trigonal Sb3Te2S (No. 164)
functional: HSE06+D3(BJ)
computed energy of the lowest unoccupied state relative to the highest occupied state: 0.041 eV

monoclinic ordered Sn0.4Ge0.6S0.4Se0.6 (No. 8), neutral selenium monovacancy (site 2 of 3), 30 atoms per supercell
functional: hybrid DFT (HSE06)
computed energy of the lowest unoccupied state relative to the highest occupied state: 0.000 eV

ZrTiGe2Te2 (P4mm)
functional: hybrid DFT (HSE06)
computed energy of the lowest unoccupied state relative to the highest occupied state: 0.089 eV

orthorhombic ordered In0.5Ga0.5As0.5Sb0.5 (No. 31), neutral gallium monovacancy, 32 atoms per supercell
functional: hybrid DFT (HSE06)
computed energy of the lowest unoccupied state relative to the highest occupied state: 0.000 eV

trigonal In5AlP2As4 (No. 156), titanium-on-indium substitution (site 2 of 5), 20% Ti doping
functional: HSE12s
computed energy of the lowest unoccupied state relative to the highest occupied state: 0.000 eV
net spin magnetic moment per cell: 1 Bohr magnetons
largest atomic spin magnetic moment: 0.994 Bohr magnetons

rock-salt tin(II) telluride (No. 225)
functional: DFT-PBEsol
remark: doubtful: the cells may differ in a second way, such as a distortion that only some of them made, so their differences needn't come from the stated change
computed energy of the lowest unoccupied state relative to the highest occupied state: 0.000 eV

ScPSe (P4/nmm)
functional: hybrid DFT (HSE06)
computed energy of the lowest unoccupied state relative to the highest occupied state: 0.000 eV

In7GaP7Sb (Cm), neutral In interstitial, 32-atom cell
functional: DFT-PBEsol
computed energy of the lowest unoccupied state relative to the highest occupied state: 0.000 eV

LiNbO3-type ZnGeO3 (R3c), Re substituting for Ge, 1 in 8
functional: hybrid DFT (HSE06)
computed energy of the lowest unoccupied state relative to the highest occupied state: 1.970 eV
net spin magnetic moment per cell: 3 Bohr magnetons

orthorhombic TiSiC2 (No. 26)
functional: DFT-PBEsol
computed energy of the lowest unoccupied state relative to the highest occupied state: 0.000 eV
computed largest energy gap near the Fermi level: 0.490 eV

trigonal Zr3SSe5 (No. 156), niobium-on-zirconium substitution (site 1 of 3), 1 in every 12 substituted
functional: GFN1-xTB (tight binding)
remark: doubtful: it relaxed to a cell whose proportions differ from the given one's by over 8%
computed energy of the lowest unoccupied state relative to the highest occupied state: 0.000 eV

tetragonal Li2CrF6 (No. 136)
functional: M05
computed energy of the lowest unoccupied state relative to the highest occupied state: 2.889 eV
largest atomic spin magnetic moment: 2.043 Bohr magnetons

monoclinic ordered InP0.2As0.6Sb0.2 (No. 5)
functional: DFT-PBEsol
computed energy of the lowest unoccupied state relative to the highest occupied state: 0.000 eV

C54 RuAl2, indium-on-ruthenium substitution, 1 in every 8 substituted
functional: hybrid DFT (HSE06)
computed energy of the lowest unoccupied state relative to the highest occupied state: 0.000 eV

half-Heusler TiPtGe (F-43m), Mo substituting for Ge, 12.5% Mo
functional: DFT (LDA)
computed energy of the lowest unoccupied state relative to the highest occupied state: 0.081 eV

monoclinic ordered Sn0.4375Ge0.5625 (No. 8), neutral tin monovacancy (site 4 of 7), 48 atoms per supercell
functional: DFT (r2SCAN)
computed energy of the lowest unoccupied state relative to the highest occupied state: 0.000 eV